{"compound": "conversion of adsorbed CH3CCH3 and adsorbed oxygen into adsorbed CH3CCH2 and adsorbed OH on W(110)", "method": "r2SCAN+rVV10//rev-vdW-DF2", "remark": "not checked against measurements", "energy change of the surface reaction, each species adsorbed on its own [eV]": 0.11}